Simulation summary

hydroxylated wurtzite ZnO(0001), with 5.6 bridging OH per nm², surface Zn atom (bonded to 4 O, and to O of the adsorbate; 1.1 Å below the adsorbate-free surface's top heavy atom; one of 2 alike) beside the adsorbed product of the step OH* + MeOH → OMe* + H2O, coverage 0.92 per nm² / r2SCAN ΔSCF on r2SCAN+rVV10 geometries (remark: the slab has an unscreened polarization field; the product may have lower forms) / final-state contribution to the Zn 2p3/2 core-level shift relative to the substrate peak: 0.32 eV
germanium (Ge), (As<sub>Ge</sub>–V<sub>Ge</sub>) defect complex, at the measured lattice, charge -2, spin 1/2, about Cs symmetry, nucleus: Ge with 4 Ge at 2.46 to 2.53 Å, 2.53 Å from the atom with the most spin, mean of 2 alike / DD-PBE0 on HSE06 geometries (remark: probably depends on the cell's size; sensitive to the k-mesh; the isotropic part lacks core polarization) / isotropic component of the germanium-73 hyperfine tensor: -21.6 MHz / ⁷³Ge axial hyperfine parameter b (defined by A∥ = a + 2b): -2.95 MHz